DFT results

We ran r2SCAN ΔSCF on a Ga atom (with a share of the trapped electrons; neighbours O at 1.97, 2.00, 2.08 and 2.10 Å; nearest metal Ga at 2.52 Å; 1.55 Å from the defect) at an O vacancy with one H 2.2 Å away (charge -1; as H on metal; the missing O was bonded to 3 Ga; the metals nearest to the vacant site are Ga at 1.5 Å, Ga at 1.6 Å, Ga at 2.2 Å, In at 3.2 Å and Ga at 3.4 Å) in amorphous oxide of In and Ga in the atomic ratio 1:5 (remark: not checked against measurements; a learned potential made the glass; metals trap two of the electrons, and in HSE06 such forms are almost never as stable as charge +1; without the cell's charged background, about 0.2 eV higher per unit of positive charge) and found that its gallium 2p core-level binding energy minus its mean value in the film without defects is -0.22 eV.

We ran transition-state theory on RPBE with r2SCAN+rVV10's prefactor on a single W adatom on Cu(100) with Zn in a quarter of its top layer (remark: not checked against measurements; the adatom is metastable, as it's lower once it enters or rearranges the surface; functionals disagree on its spin; the added element's arrangement is assumed) and found that its Γ_hop per path in the easiest direction at 25 °C is 0.84 s⁻¹, its Γ_hop per path in the easiest direction at 100 °C is 270 s⁻¹, its Γ_hop per path in the easiest direction at 250 °C is 190000 s⁻¹ and its Γ_hop per path in the easiest direction at 400 °C is 7.4e+06 s⁻¹.